Relaxed structures from a DFT study of randomly placed W atoms on Ti sites in TiN (Fm-3m); 12.0 per 100 lattice sites, or 24% of the Ti sites

They can include metastable forms, forms that only their symmetry keeps from distorting, and reference structures, such as a clean host or a free molecule. Many lattices were held, and may come from another functional. Learned potentials proposed many of the starting structures, and made any amorphous part.

A periodic cell (104 N, 79 Ti and 25 W atoms), relaxed in PBEsol with the lattice free:
208
Lattice="6.3692 -8.495 6.3489 -10.5718 -6.3352 0.0045 4.251 -6.3645 -10.5772" pbc="T T T"
Ti -4.193 -12.711 -8.511
Ti 0.015 -12.714 -8.464
Ti -2.078 -10.586 -8.504
N 0.021 -10.608 -8.542
N -2.114 -8.464 -8.47
N 2.151 -8.491 -8.467
Ti 4.308 -8.479 -8.468
N 4.25 -6.372 -8.459
Ti 2.115 -6.343 -8.536
N -4.179 -14.84 -8.373
N -2.091 -12.692 -8.427
N -4.208 -10.596 -8.44
Ti 2.114 -10.615 -8.409
Ti -0.001 -8.532 -8.405
N 0.006 -16.96 -6.352
W -2.15 -16.863 -6.389
Ti 0.031 -14.867 -6.361
N -2.072 -14.735 -6.4
N -4.221 -12.698 -6.374
Ti -2.124 -12.654 -6.35
N 0.049 -12.676 -6.362
N 4.292 -12.736 -6.447
Ti 6.384 -12.702 -6.38
Ti 4.277 -10.659 -6.355
N -1.972 -10.587 -6.397
W 0.185 -10.498 -6.436
Ti -2.152 -8.535 -6.372
N 4.22 -8.49 -6.361
N 2.117 -6.398 -6.418
Ti -4.159 -14.841 -6.289
N 2.135 -14.825 -6.346
Ti 2.195 -12.764 -6.322
N 2.25 -10.675 -6.319
N -6.307 -10.581 -6.344
W -4.147 -10.55 -6.272
W 2.044 -8.562 -6.333
N -4.207 -8.379 -6.345
N -0.08 -8.391 -6.333
Ti 0.01 -6.307 -6.34
Ti 4.235 -6.342 -6.327
Ti 2.155 -4.246 -6.284
N 6.312 -10.611 -6.188
W 4.141 -12.688 -4.384
Ti 2.132 -19.006 -4.261
N -2.03 -17.103 -4.258
W -2.188 -14.956 -4.27
Ti 2.138 -14.869 -4.267
W 8.5 -12.913 -4.252
N -2.092 -12.79 -4.252
Ti -0.007 -12.673 -4.284
W -2.199 -10.616 -4.281
N -0.004 -10.58 -4.268
N -6.338 -8.485 -4.294
Ti 0.034 -8.496 -4.256
Ti 4.178 -8.43 -4.27
N -4.245 -6.346 -4.267
W 2.206 -6.34 -4.275
N 0.035 -19.081 -4.229
Ti 0.12 -16.954 -4.184
Ti 4.215 -16.98 -4.228
N 2.157 -16.944 -4.233
N 6.387 -16.909 -4.225
N 8.597 -15.012 -4.239
N -0.02 -14.834 -4.246
N 4.329 -14.829 -4.213
N -4.299 -14.663 -4.234
W 6.508 -14.727 -4.166
Ti -4.183 -12.586 -4.245
N 6.326 -12.584 -4.17
Ti -6.408 -10.633 -4.209
Ti 2.182 -10.629 -4.223
N 4.31 -10.564 -4.222
Ti -4.244 -8.509 -4.212
N -2.105 -8.455 -4.248
N 2.114 -8.505 -4.187
N 0.04 -6.368 -4.227
N 4.313 -6.364 -4.209
N 2.106 -4.2 -4.203
N 2.064 -12.734 -4.147
N -4.319 -10.55 -4.139
W 6.464 -10.399 -4.082
W -2.119 -6.289 -4.119
Ti 0.033 -4.233 -4.132
N 2.154 -14.886 -2.199
Ti -4.206 -14.834 -2.159
N -0.081 -12.714 -2.19
N 4.122 -12.719 -2.217
W -6.225 -8.365 -2.22
W -0.039 -2.113 -2.159
Ti 0.018 -19.094 -2.145
N 0.027 -16.958 -2.102
Ti 2.135 -16.999 -2.132
Ti -2.078 -16.931 -2.098
N 6.377 -14.951 -2.071
N -2.092 -14.835 -2.12
Ti 0.036 -14.83 -2.117
Ti 4.281 -14.817 -2.092
N -4.201 -12.696 -2.107
Ti -2.126 -12.699 -2.139
N 8.436 -12.729 -2.098
N -2.097 -10.591 -2.137
Ti 0.054 -10.595 -2.088
N 2.15 -10.634 -2.11
Ti 4.261 -10.605 -2.088
N -6.353 -10.546 -2.122
N -8.418 -8.48 -2.071
N -4.136 -8.484 -2.104
Ti -2.085 -8.482 -2.119
N 0.003 -8.489 -2.133
Ti 2.116 -8.478 -2.074
N 4.246 -8.493 -2.123
Ti -4.242 -6.436 -2.106
Ti 0.01 -6.4 -2.103
N 2.134 -6.361 -2.106
Ti 4.267 -6.394 -2.094
N -6.36 -6.217 -2.082
N -4.113 -4.339 -2.08
Ti -2.019 -4.272 -2.115
N 0.028 -4.279 -2.086
Ti 2.098 -4.261 -2.115
W 1.978 -12.789 -1.971
W 6.27 -12.838 -2.018
N 6.378 -10.657 -2.036
Ti -4.248 -10.559 -2.041
N -2.113 -6.369 -2.044
W 2.033 -14.728 -0.093
W 0.131 -12.727 -0.075
W 4.445 -12.633 -0.095
N -6.292 -8.609 -0.064
N -2.063 -16.957 0.004
Ti 0.061 -16.989 -0.007
N -0.053 -14.858 0.01
N -4.19 -14.827 -0.006
Ti -2.115 -14.837 0.029
N 4.221 -14.812 0.036
Ti -4.239 -12.68 0.011
N -2.046 -12.723 -0.004
W -6.194 -10.764 -0.043
N -4.115 -10.592 0.015
Ti -2.087 -10.598 0.004
N 0.012 -10.596 0.018
Ti 2.101 -10.56 0.005
Ti 6.376 -10.631 0.008
N 4.249 -10.548 0.02
Ti -4.166 -8.486 0.026
N -2.094 -8.477 0.009
Ti 0.014 -8.479 0.006
N 2.139 -8.487 0.006
Ti 4.276 -8.501 0.016
N 4.239 -6.489 -0.007
N -4.259 -6.371 0.002
N 0.036 -6.373 0.018
Ti 2.138 -6.391 0.017
Ti -10.554 -6.345 0.012
Ti -2.074 -6.344 -0.023
N -8.528 -6.227 -0.015
N -6.345 -4.282 -0.028
Ti -0.008 -4.277 -0.026
Ti -4.191 -4.218 -0.044
N -2.09 -4.249 0.016
Ti -2.099 -2.196 0.007
N 0.048 -2.137 0.001
N 2.306 -12.664 0.124
N 6.502 -12.738 0.096
W -8.383 -8.34 0.091
W -6.436 -6.464 0.052
N 2.192 -4.212 0.07
Ti -2.059 -16.903 2.107
Ti -0.004 -14.866 2.146
Ti -4.177 -14.831 2.136
N -2.086 -14.829 2.141
N -4.199 -12.712 2.125
Ti -2.112 -12.732 2.145
N 0.037 -12.727 2.058
N 4.288 -12.69 2.079
N -6.299 -10.576 2.071
Ti -4.173 -10.585 2.083
N -2.089 -10.6 2.114
Ti 0.016 -10.603 2.142
N 2.141 -10.585 2.095
Ti 4.282 -10.625 2.137
N 6.396 -10.613 2.075
N -4.225 -8.464 2.115
Ti -2.103 -8.476 2.135
N 0.019 -8.482 2.119
Ti 2.141 -8.471 2.097
Ti -6.346 -8.415 2.061
N -2.096 -6.362 2.107
Ti 0.044 -6.355 2.113
N 2.156 -6.404 2.111
Ti 4.269 -6.396 2.064
N 0.008 -4.239 2.096
Ti 2.156 -12.703 2.249
N 4.266 -8.51 2.156
W 2.151 -4.291 2.252
Ti -2.112 -14.877 4.248
N -4.204 -14.799 4.245
N -2.054 -12.695 4.227
W 0.146 -12.573 4.187
W 2.032 -10.718 4.204
N 4.182 -10.626 4.244
Ti -2.133 -10.545 4.232
N -0.058 -10.486 4.242
Ti -0.006 -8.429 4.23
N 4.224 -6.345 4.196
Ti -4.251 -12.695 4.255
N 2.131 -8.517 4.268
Ti 4.267 -8.498 4.28

A periodic cell (104 N, 79 Ti and 25 W atoms), relaxed in PBEsol with the lattice free:
208
Lattice="-10.563 0.0056 -6.3448 -4.241 8.4725 8.4786 4.2363 8.477 -8.4855" pbc="T T T"
W -4.162 8.496 -12.916
N -6.312 8.419 -12.723
Ti -4.303 6.372 -10.71
N -4.227 8.485 -10.746
Ti -8.434 6.4 -10.584
Ti -2.114 8.496 -10.565
N 0.012 8.478 -10.599
N -6.317 10.585 -10.571
N -6.371 6.4 -10.452
Ti -6.337 8.469 -10.547
W -4.167 10.591 -10.442
N -4.223 6.572 -8.62
W -4.176 8.703 -8.611
Ti -8.448 4.268 -8.507
N -6.327 4.258 -8.459
W -2.136 6.219 -8.466
N -2.064 8.384 -8.486
N 2.149 8.449 -8.487
Ti -8.475 8.485 -8.473
N -6.322 8.528 -8.461
Ti 0.06 8.456 -8.489
W -2.244 10.544 -8.53
N -8.461 10.605 -8.463
Ti -8.462 12.713 -8.46
N -6.373 12.742 -8.535
N -8.446 6.376 -8.449
Ti -6.333 6.363 -8.434
Ti -6.414 10.658 -8.413
N -4.332 10.762 -8.328
W -4.195 6.293 -6.533
N -10.541 2.069 -6.352
N -6.303 2.139 -6.365
Ti -8.397 2.178 -6.358
N -8.417 4.255 -6.405
Ti -2.117 4.26 -6.381
N 2.085 6.343 -6.374
N -6.327 6.371 -6.354
Ti 2.118 8.427 -6.378
Ti -10.542 8.506 -6.384
N -4.244 8.475 -6.42
Ti -2.16 8.474 -6.399
N 0.007 8.52 -6.359
N 2.207 10.54 -6.374
N -2.087 10.58 -6.373
W -6.268 12.726 -6.405
Ti -2.207 12.705 -6.37
W -8.586 14.97 -6.406
W -10.514 16.841 -6.417
Ti -10.47 4.246 -6.284
Ti -6.325 4.245 -6.333
N -4.219 4.199 -6.268
Ti -8.44 6.348 -6.318
Ti -0.003 6.34 -6.345
N -2.094 6.364 -6.279
N -8.45 8.473 -6.347
Ti -6.355 8.475 -6.337
Ti -8.49 10.584 -6.329
N -6.372 10.591 -6.332
W 0.099 10.686 -6.323
N -4.19 12.73 -6.344
N -8.454 12.786 -6.346
N -6.416 14.871 -6.346
Ti -4.279 10.622 -6.235
N -4.159 6.451 -4.351
Ti -6.352 2.07 -4.278
N -2.077 4.131 -4.284
W -8.576 4.349 -4.284
Ti 0.008 4.266 -4.271
W -10.477 6.27 -4.257
N 0.062 6.363 -4.25
N -2.132 8.42 -4.256
N 2.118 8.485 -4.253
N -10.563 12.646 -4.254
N 2.096 12.689 -4.284
N -8.466 14.825 -4.295
Ti -10.531 2.07 -4.248
N -4.223 2.144 -4.246
N -10.714 4.157 -4.199
N -6.375 4.246 -4.236
N -8.364 6.438 -4.225
Ti -6.272 6.384 -4.239
N -10.568 8.436 -4.242
Ti -8.443 8.531 -4.228
N -6.386 8.482 -4.224
Ti 0.01 8.469 -4.226
W -4.28 8.623 -4.217
Ti -10.566 10.588 -4.215
N -8.439 10.603 -4.235
Ti -6.31 10.569 -4.234
Ti -2.118 10.591 -4.244
N -0.022 10.577 -4.205
Ti 2.084 10.591 -4.245
N -4.212 10.709 -4.193
Ti -8.462 12.677 -4.233
N -6.349 12.726 -4.228
Ti -4.231 12.738 -4.21
N -2.133 12.714 -4.241
Ti -0.05 12.689 -4.184
Ti -6.308 14.848 -4.222
N -4.238 14.823 -4.232
N -8.449 2.179 -4.148
W -4.197 4.294 -4.086
W -2.03 6.231 -4.123
W -10.609 14.725 -4.045
N -6.284 2.114 -2.163
Ti -4.183 2.119 -2.167
Ti -6.297 4.24 -2.162
Ti -2.104 4.224 -2.211
Ti -4.24 6.297 -2.172
Ti -0.025 6.333 -2.167
Ti -8.43 10.611 -2.153
N -2.098 2.103 -2.13
Ti 0.016 2.136 -2.123
Ti -10.548 4.22 -2.116
N -8.435 4.234 -2.114
N 0.01 4.221 -2.118
Ti -8.424 6.337 -2.125
N -10.559 6.411 -2.113
N -6.328 6.352 -2.123
N -8.474 8.487 -2.109
Ti -6.313 8.456 -2.129
N -4.224 8.452 -2.099
Ti -2.114 8.464 -2.128
N -0.011 8.46 -2.124
W -10.642 8.594 -2.088
W -12.582 10.513 -2.099
N -2.109 10.528 -2.131
N -6.345 10.594 -2.114
Ti -4.228 10.603 -2.137
Ti 0.015 10.573 -2.112
N -10.483 10.715 -2.104
N -12.676 12.687 -2.107
N -8.44 12.748 -2.1
N -4.266 12.722 -2.098
W -2.138 12.653 -2.086
N 0.011 12.742 -2.118
Ti -10.529 12.813 -2.125
Ti -6.356 12.756 -2.066
Ti -4.231 14.848 -2.131
N -2.081 14.816 -2.125
N -6.373 14.853 -2.12
N -4.205 4.213 -1.961
N -2.132 6.349 -2.011
W 0.078 14.917 -2.007
Ti -12.616 8.539 -0.156
N -2.005 4.108 -0.088
Ti -2.123 2.048 -0.012
N -4.305 2.114 0.007
N -6.317 4.226 0.011
Ti -8.54 4.343 0.038
N -0.005 6.346 -0.047
N -12.625 6.39 -0.032
Ti -10.551 6.359 0.025
N -8.47 6.385 0.004
Ti -6.384 6.383 0.013
N -4.276 6.378 -0.012
N -6.372 8.391 -0.009
N -2.124 8.398 0.017
N -10.54 8.493 0.032
Ti -8.466 8.46 -0.015
Ti -4.269 8.527 0.025
W -6.256 10.455 0.031
N -12.668 10.63 0.026
Ti -10.577 10.588 0.003
N -4.157 10.607 -0.03
Ti -2.107 10.587 -0.019
N -0.022 10.57 -0.003
N -8.423 10.679 0.008
N -6.33 12.572 0.023
Ti -0.044 12.62 -0.046
Ti -4.201 12.712 0.033
W -8.448 12.874 0.039
N -4.272 14.815 0.005
Ti -2.227 14.837 -0.041
W -4.11 4.266 0.143
W -2.173 6.206 0.11
N -2.128 12.702 0.05
N -0.124 14.727 0.135
N -12.654 8.592 1.931
W -2.287 4.166 2.031
Ti -8.47 6.388 2.145
N -6.361 6.357 2.14
Ti -4.272 6.424 2.112
Ti -10.568 8.524 2.142
N -8.463 8.485 2.118
Ti -6.341 8.482 2.108
N -4.236 8.475 2.109
Ti -2.133 8.501 2.14
Ti -8.444 10.552 2.121
Ti -4.264 10.564 2.081
N -2.123 10.577 2.105
N -4.235 12.696 2.119
N -4.373 4.339 2.24
N -2.105 6.322 2.191
N -6.349 10.598 2.151
Ti -2.101 12.723 2.151
Ti -2.141 6.27 4.229
Ti -6.379 6.367 4.244
N -2.195 8.381 4.177
N -6.361 8.469 4.238
Ti -4.286 8.463 4.179
Ti -6.343 10.541 4.246
N -4.185 10.589 4.224
N -4.249 6.349 4.306
Ti -8.45 8.447 4.257
N -10.532 8.462 4.259
N -4.201 8.53 6.289
Ti -6.344 8.469 6.369

A periodic cell (104 N, 79 Ti and 25 W atoms), relaxed in PBEsol with the lattice free:
208
Lattice="-0.0184 -8.4619 8.4658 -4.256 8.4682 8.4814 -12.7057 -2.1163 -2.0898" pbc="T T T"
Ti -12.7 -2.113 -2.071
N -12.724 -2.124 0.033
Ti -10.65 -2.079 -0.012
Ti -12.708 -0.001 0.031
N -6.376 -0.016 0.032
N -2.123 -0.011 0
W -6.422 -2.204 0.116
N -8.541 -2.018 0.109
N -10.627 0.021 0.061
Ti -4.248 0.016 0.055
N -8.479 0.096 2.046
Ti -10.566 -4.26 2.131
N -12.693 -4.219 2.136
N -8.456 -4.195 2.099
Ti -12.724 -2.087 2.144
N -10.594 -2.121 2.131
Ti -4.212 -2.133 2.116
N -2.119 -2.107 2.121
N -4.263 -0.063 2.12
Ti -2.135 0.025 2.118
W -4.173 2.048 2.122
Ti -12.725 2.065 2.124
N -6.321 -2.112 2.193
N -12.713 0.003 2.152
Ti -10.564 -0.006 2.198
Ti -6.393 -0.013 2.161
N -10.627 2.115 2.172
N -6.359 2.1 2.168
W -8.467 -2.012 2.276
W -8.452 -0.121 4.148
N -12.677 -6.331 4.226
Ti -10.565 -6.328 4.224
Ti -8.498 -4.317 4.225
N -10.594 -4.231 4.248
Ti -4.21 -4.239 4.203
N -2.108 -4.236 4.24
N -12.698 -2.124 4.245
Ti -10.592 -2.131 4.247
Ti -6.369 -2.14 4.221
N -4.245 -2.128 4.248
Ti -2.13 -2.12 4.209
Ti -4.227 0.002 4.188
N -2.126 0.007 4.224
N -12.729 2.114 4.247
N -8.495 2.064 4.202
Ti -2.147 2.122 4.229
N -10.603 4.204 4.246
Ti -12.666 -8.426 4.258
Ti -12.699 -4.237 4.262
N -6.355 -4.246 4.267
Ti -12.727 -0.018 4.254
N -10.598 -0.005 4.29
N -6.335 -0.004 4.294
Ti -14.805 2.105 4.284
Ti -10.654 2.105 4.307
Ti -6.362 2.113 4.296
N -4.251 2.128 4.254
Ti -8.482 4.243 4.287
N -6.377 4.235 4.253
Ti -4.285 4.242 4.26
N -8.469 -6.354 4.355
N -8.479 -2.239 4.355
N -8.452 -8.479 6.347
W -4.106 -6.485 6.269
N -4.199 -4.316 6.299
Ti -12.748 -2.121 6.309
N -2.105 -2.102 6.251
N -6.326 -2.031 6.337
N -12.823 -0.093 6.33
N -4.163 -0.075 6.311
N -8.493 0.014 6.314
Ti -2.085 -0.004 6.337
N -12.726 4.168 6.304
Ti -10.587 4.295 6.336
Ti -6.393 4.289 6.327
Ti -8.563 6.308 6.336
W -10.556 -8.544 6.373
N -12.729 -8.411 6.375
N -10.668 -6.368 6.364
N -6.295 -6.352 6.367
W -12.855 -6.251 6.36
Ti -8.466 -6.337 6.361
N -2.024 -6.284 6.369
N -12.646 -4.165 6.401
Ti -10.566 -4.218 6.363
N -8.488 -4.244 6.374
Ti -2.047 -4.18 6.403
N -14.841 -2.163 6.446
Ti -8.425 -2.155 6.377
Ti -4.206 -2.19 6.396
N -10.589 -2.062 6.419
Ti -14.909 0.031 6.395
W -10.709 0.104 6.413
W -6.25 0.125 6.448
W -12.648 2.002 6.382
N -14.821 2.127 6.384
W -4.35 2.054 6.378
N -2.174 2.106 6.353
N -10.545 2.215 6.388
Ti -8.498 2.199 6.404
N -6.461 2.216 6.369
Ti -14.882 4.236 6.418
N -4.253 4.216 6.366
N -8.489 4.251 6.382
N -14.85 6.273 6.424
Ti -12.757 6.314 6.447
W -6.353 -4.197 6.455
N -10.664 6.362 6.502
W -2.045 -2.208 8.339
Ti -8.553 -8.398 8.433
N -8.484 -6.347 8.374
N -4.292 -6.294 8.431
N -14.804 -4.273 8.401
W -4.444 -4.129 8.382
N -8.375 -2.156 8.393
Ti -12.649 0.013 8.404
Ti -4.305 0.022 8.415
Ti -6.362 2.118 8.45
W -12.661 4.346 8.41
Ti -2.174 -6.409 8.47
N -12.719 -6.33 8.49
Ti -10.577 -6.342 8.515
Ti -6.393 -6.325 8.505
Ti -8.55 -4.287 8.532
N -2.291 -4.316 8.485
Ti -12.674 -4.202 8.546
N -10.61 -4.248 8.479
Ti -6.269 -2.191 8.452
N -12.647 -2.089 8.457
N -4.172 -2.043 8.505
N -14.743 -0.03 8.494
N -10.577 0.022 8.531
Ti -8.499 -0.043 8.491
N -6.386 -0.021 8.538
Ti -14.892 2.085 8.487
Ti -10.591 2.097 8.472
N -8.476 2.102 8.495
N -4.268 2.112 8.506
N -14.831 4.237 8.504
N -10.548 4.157 8.466
Ti -8.447 4.234 8.498
N -6.377 4.246 8.471
Ti -4.294 4.226 8.476
N -8.519 6.359 8.482
Ti -6.361 6.363 8.51
N -4.264 6.351 8.46
N -6.502 -4.25 8.582
W -14.809 -2.175 8.643
W -10.483 -2.123 8.57
N -12.732 2.177 8.559
W -8.54 -6.245 10.466
W -8.576 -2.05 10.464
N -2.088 -6.34 10.581
N -12.695 -4.297 10.613
Ti -2.131 -4.259 10.572
Ti -10.58 -4.248 10.596
N -4.278 -4.242 10.554
W -14.837 -4.129 10.556
W -12.932 -2.2 10.558
N -6.404 -2.119 10.59
Ti -4.219 -2.097 10.629
N -12.72 -0.045 10.58
Ti -10.573 -0.029 10.601
N -8.49 0.043 10.629
Ti -6.406 -0.018 10.579
N -4.247 0.029 10.607
Ti -14.87 0.082 10.563
N -14.888 2.133 10.592
N -10.621 2.116 10.597
Ti -8.504 2.12 10.594
N -6.354 2.122 10.597
W -4.179 2.192 10.643
N -8.491 4.233 10.608
Ti -6.374 4.239 10.593
Ti -10.617 4.262 10.572
N -4.275 4.298 10.579
Ti -4.272 6.351 10.593
N -8.495 -4.151 10.654
Ti -6.391 -4.231 10.671
N -10.758 -2.132 10.714
W -12.763 2.091 10.743
N -15.002 -2.013 10.759
N -8.477 -2.092 12.647
N -14.861 -4.208 12.715
Ti -12.755 -4.188 12.685
N -2.157 -4.183 12.696
N -12.752 -2.086 12.727
Ti -6.367 -2.102 12.733
N -4.267 -2.107 12.71
N -14.852 0.026 12.706
N -10.615 0.011 12.708
N -6.4 0.016 12.663
Ti -12.762 0.052 12.71
Ti -10.628 2.122 12.705
N -8.52 2.13 12.665
Ti -6.419 2.127 12.745
N -4.288 2.118 12.743
Ti -4.282 4.239 12.671
Ti -8.465 0.044 12.788
Ti -4.363 0 12.776
Ti -14.878 -2.064 12.862
W -10.582 -2.127 12.869
N -6.41 -2.092 14.845
Ti -4.229 -2.125 14.799
Ti -10.668 -0.035 14.812
W -6.473 0.051 14.805
N -8.6 -0.092 14.891
N -4.308 0.009 14.858
